Computed values

According to TASK, SrZnNBr [R-3m, No. 166] has an effective mass of electrons of 0.25 m_e.
According to PET-OMAD-S (machine-learned potential), Pb4CdSTe4 [R3m] (remark: without LO-TO splitting) has a maximum zone-center phonon frequency (no LO-TO splitting) of 187 cm^-1.